DFT results

RbK2SnSb3 [Cm, No. 8] | PBEsol | calculated electronic band gap 0.00 eV
damiaoite (PtIn2), Sn dopant on a Pt site (Sn_Pt), 25% Sn | r²SCAN | density of states within about 0.4 eV of the Fermi energy 0.302 states/eV per atom
Ti5Te4 [I4/m, No. 87], Mn dopant on a Ti site (Mn_Ti) (12-fold site), 20% Mn | PBEsol | density of states within about 0.4 eV of the Fermi energy 0.757 states/eV per atom | spin polarization near E_F 7.49 % | M_tot per cell 1.608 Bohr magnetons | largest single-site spin moment (m_max) 2.092 Bohr magnetons
K4Li3AgSe4 [I-42m, No. 121] | PET-MAD-S 1.6 (machine-learned potential) | K_0 26 GPa
Zr3MoW [Cmcm, No. 63] | PET-MAD-S 1.6 (machine-learned potential) | formation enthalpy 0.13 eV/atom
Hf6CN [P-31c, No. 163], Ti dopant on a Hf site (Ti_Hf), 1 in 24 | optB88-vdW (remark: doubtful: it includes the strain energy of another functional's geometry) | energy of substitution 0.11 eV
KBH4(100) [P42/nmc, No. 137], 11.6 Å film | MACE-MPA-0 (machine-learned potential) | surface energy γ 0.33 J/m²
NpCuPO [P4/nmm, No. 129], neutral missing Np atom (V_Np), 32-atom cell, from the pure elements | r²SCAN (remark: doubtful: it includes the strain energy of another functional's geometry) | energy of formation 5.59 eV
HfZrBi [Pnma, No. 62] | PBEsol | lowest zone-center optical phonon frequency (negative if imaginary) 29.88 cm⁻¹
Y2Se3 [C2/m, No. 12], neutral missing Se atom (V_Se) (site 1 of 2), 30-atom cell | r²SCAN (remark: doubtful: the moment doesn't fit the electron count, so bands are partly filled on this k-mesh) | calculated widest DOS gap near the Fermi level E_F 1.230 eV | calculated energy separation between the highest filled and lowest empty states 0.000 eV
Nb10Si7 [P-31m, No. 162], neutral missing Nb atom (V_Nb) (site 2 of 3), 34-atom cell, Nb-rich | PET-OMat-S (machine-learned potential) | energy of formation 2.25 eV
Ba2ZrRhO6 [Fm-3m], Sc substituting for Zr, 1 in 4 | r²SCAN | energy of substitution 1.50 eV
Rb2SnZn2Te4 [C2/m, No. 12] | PET-MAD-S 1.6 (machine-learned potential) (remark: without LO-TO splitting) | highest Γ-point phonon frequency 193 cm⁻¹
YScIn6 [P4/mmm], Ge substituting for In (next to 8 In and 4 Y), 1 in 24 | HSE06 | density of states within about 0.4 eV of the Fermi energy 0.366 states/eV per atom
FePt2Ni, film with its surfaces parallel to the (100) planes, about 9 Å thick, with Ru for the outermost Fe | r²SCAN (remark: doubtful) | WF 5.07 eV
La2Cu2O5(010) [Pbam, No. 55], 20.8 Å film | r²SCAN | surface energy γ 0.71 J/m²
LaV6Sn6 [P6/mmm], (10-11) surface, 12.7 Å film | HSE06 | WF 4.41 eV
La2PbI2 [R-3m], sheet, 1 layer | rVV10 | cleavage energy 0.26 J/m²
V2FeIr9 [P4/mmm, No. 123], neutral missing Ir atom (Va_Ir) (site 1 of 4), 48-atom cell | r²SCAN (remark: not the ground state) | density of states within about 0.4 eV of the Fermi energy 0.684 states/eV per atom | spin polarization near E_F 10.67 % | M_tot per cell 15.05 Bohr magnetons | largest single-site spin moment (m_max) 3.363 Bohr magnetons
Nb2FePtSn2 [Fdd2], Tl substituting for Sn, 1 in 8 | TASK | largest single-site spin moment (m_max) 1.963 Bohr magnetons
V4Mo3 [R-3m, No. 166], neutral missing vanadium atom (Va_V) (site 2 of 2), 28-atom cell | PBEsol | density of states within about 0.4 eV of the Fermi energy 0.997 states/eV per atom
AgZnAlSe3 [P1] | HSE06 | volume 24.3 Å^3/atom
RbLiCd3O4 [Cm, No. 8], neutral Li-on-Cd antisite defect (Li_Cd) (site 3 of 3), 27-atom cell, from the pure elements | r²SCAN+rVV10 | energy of formation 0.25 eV
Ba2TaS2Se2 [I4/mmm] | MVS | density of states within about 0.4 eV of the Fermi energy 0.365 states/eV per atom